Calculated properties

We ran r2SCAN+rVV10 on the etch step (*NH)SiF(CH3)2 + HF(g) → *NH2 + SiF2(CH3)2(g) (HF breaking the last Si-N back bond) on single-silanol-terminated (101) surface of α-cristobalite SiO₂ with a hydroxyl density of 4.9 nm⁻² (1.63 nm² surface cell) and found that its slab HOMO energy vs. vacuum before the reaction step is -7.14 eV, its lowest unoccupied level of the slab relative to the vacuum level before reaction is -1.13 eV, its position of the slab's highest occupied electronic level after the step and loss of any gaseous product (vacuum level set to zero) is -7.45 eV and its E_LUMO − E_vac of the slab (after the step, any gaseous product desorbed) is -1.41 eV.

When the etch step (*N)Si(OH)3 + H2O(g) → *NH + Si(OH)4(g) (H2O breaking the last Si-N back bond; once the site has reacted with 2 H2O) on amorphous Si₃N₄ substrate covered with NH₂ at 4.3 per nm² and NH at 4.3 per nm² (at the silicon atom originally bound to oxygen at 1.63, 1.64 and 1.64 Å and to nitrogen at 1.71 Å, with the 1.71 Å bond being cleaved, 1.16 nm² slab model) is calculated with r2SCAN+rVV10 (remark: its edge-sharing tetrahedra may be unusually reactive; one patch of a glass that a learned potential made; one site of one small amorphous model; the surface is metastable, as it has a lower form), the position of the slab's highest occupied electronic level after the step and loss of any gaseous product (vacuum level set to zero) is -4.64 eV, the E_LUMO − E_vac of the slab (after the step, any gaseous product desorbed) is -0.82 eV and the shift in the out-of-plane dipole per cell relative to the pre-step surface (positive toward vacuum, after reaction and loss of any volatile product) is 0.27 e Å.

We ran r2SCAN+rVV10 on the etch step (*Si)SiH3 → *SiH + SiH2(g) (SiH2 leaving; once the site has reacted with 2 H2) on Si(110) with a monolayer of H (one on each outermost Si atom) (1.25 nm² surface cell) (remark: its k-points omit Γ, so the gap may be too wide) and found that its slab HOMO energy vs. vacuum before the reaction step is -5.33 eV and its lowest unoccupied level of the slab relative to the vacuum level before reaction is -3.22 eV.

When the etch step (*Ge)GeCl3 → *GeCl + GeCl2(g) (GeCl2 leaving; once the site has reacted with 2 HCl) on (2×1)-reconstructed Si₀.₅Ge₀.₅(100) surface with each dimer atom terminated by one chlorine atom (Ge centre, initial d(Ge–Cl) = 2.15, 2.15, 2.16 Å, d(Ge–Ge) = 2.49 Å, breaking the bonds initially 2.15 and 2.49 Å long, 1.22 nm² cell) is calculated with r2SCAN+rVV10 (remark: includes the strain of a crowded layer; its k-points omit Γ, so the gap may be too wide; may include the relief of strain in an etched pit; one random arrangement of the alloy), the position of the slab's highest occupied electronic level after the step and loss of any gaseous product (vacuum level set to zero) is -6.32 eV and the E_LUMO − E_vac of the slab (after the step, any gaseous product desorbed) is -4.64 eV.